Q: What does DFT (PBEsol) give for a substitutional Cr impurity at the Pd site (Cr_Pd) in merenskyite (palladium ditelluride) (substituted fraction x = 1/9)?
A: The substitution energy is 0.91 eV.

Q: What does DFT (PBEsol) give for a substitutional Pd impurity at the Cu site (Pd_Cu) (site 1 of 2) in hexagonal Cu-In-Ga compound Cu₆InGa in No. 187 (substituted fraction x = 1/36)?
A: The substitution energy is -0.80 eV.